When the (110) surface of Ti2CoGa (P4/mmm) (7.8 Å film) is calculated with DFT-HSE06, the computed E_gap is 0.0 eV.
We ran HISS on tantalum tungsten nitride (Ta₃W₂N₅) (P6̄m2) and found that its near-Fermi-level density of states (DOS, window half-width ≈ 0.4 eV) is 0.311 states/eV per atom.
When the (101) surface of LaPdBi2 (P4/nmm) (8.4 Å film) is calculated with SCAN+rVV10, the workfunction is 4.3 eV.
When the Fe-Ni compound Fe₅Ni (P1̄) is calculated with MEAM (force field), the B_0 is 173 GPa.
We ran DFT-HSE06 on a (010)-oriented film of silver cobalt nickel fluoride (AgCo₂NiF₈) (about 10 Å thick (on the ordered crystal's own axes)) (remark: not the ground state) and found that its workfunction is 7.0 eV.
When a 2D form of copper tin bromide (Cu₂SnBr₆) (R3̄) (1 layer) is calculated with PET-OMAD-S+D3(BJ) (machine-learned potential), the E_form is -0.6 eV per atom.
When silver copper fluoride (Ag₂Cu₃F₈) (C2/m) is calculated with r2SCAN+rVV10, the net magnetization is 0.2 μB/atom.
We ran DFT-PBEsol on a neutral missing Ni atom (V_Ni) in Zr-Ni-Cu-Zn compound ZrNiCuZn (F4̄3m) (32-atom cell, from the pure elements) and found that its ΔE_f is 1.0 eV.
When the (11-20) surface of CsLuTe2 (P63/mmc) (8.8 Å film) is calculated with DFT-HSE06, the computed E_g (direct) is 2.575 eV.
We ran DFT-PBEsol on Cd₃ZnTe₃Se (Cm) and found that its density ρ is 5.846 g/cm3, its mean NN distance is 2.596 angstrom, its lattice parameter a is 8.852 angstrom, its length of lattice vector b is 8.879 angstrom, its cell length c is 7.639 angstrom and its conventional unit-cell parameter β is 125.1 deg.
When a 2D form of niobium selenide (NbSe₅) is calculated with DFT-PBEsol (remark: doubtful), the workfunction is 4.3 eV.
When a (010)-oriented film of Ti-Ta-Co compound Ti₅TaCo₆ (about 12 Å thick ({110} on the underlying cubic axes), with Pt for the outermost Co) is calculated with DFT-PBEsol (remark: doubtful), the workfunction is 4.3 eV.